When ordered LaRu3Si0.5Ge1.5 (space group P-6m2) (-1.2% biaxial strain in the (0001) plane) is calculated with PBE, the volume is 17 Å³/atom.

When VNa2NO6 (space group R32) is calculated with PBEsol (remark: doubtful), the mean electron mass is 7.67 m_e.

Measurements on unstrained ZnS (2H, P63mc) find a band gap of 3.91 eV (2 K, gap at Gamma). When wurtzite ZnS (space group P63mc) (-2.4% biaxial strain in the (0001) plane, other dimensions held) is calculated with HSE06@PBE, the calculated smallest direct gap is 3.618 eV.

We ran PBEsol on barium iron niobate (space group P4/mmm) (+2.4% biaxial strain in the (001) plane, other dimensions held) and found that its net moment is 0.4 μB/atom.